DFT results

crystal & symmetry & method & remark & softest optical mode frequency at q = 0 (negative if unstable) [cm⁻¹] \\
\hline
AgLiZnTe2 & P3m1 & DFT (PBEsol) & - & 32.87 \\
CS2 & Cmce & PET-OMAD-S+D3(BJ) (machine-learned potential) & doubtful: it relaxed to a cell whose proportions differ from the given one's by over 8% & 43.24 \\